Simulation summary

orthorhombic ScOF [Pca2_1]
functional: r²SCAN
formation energy: -4.1 eV per atom

triclinic LaGaGeO5 [P-1]
functional: r²SCAN
formation energy: -2.6 eV per atom

tetragonal ordered TlGa0.5Al0.5Te2 [I-42m], temperature: 600, bands: hse06, carriers: electrons, doping: 19
functional: AMSET without the carriers' screening of phonons (r2SCAN's bands fitted to HSE06's, with spin-orbit coupling)
Seebeck coefficient with 10¹⁹ electrons per cm³ at 600 K by AMSET: -348 μV/K
peak power factor with electrons at 600 K by AMSET: 7.8 μW/(cm K²)
peak power factor with electrons at 600 K by AMSET along the best axis: 12.2 μW/(cm K²)
ratio of the best axis's peak power factor with electrons at 600 K by AMSET to the worst axis's at that doping: 2.2
peak figure of merit with electrons at 600 K for an assumed lattice: 0.31

orthorhombic ZnSnP2 (zinc tin phosphide) [Pna2_1]
functional: HSE06
magnetic moment: 0.0 μB per atom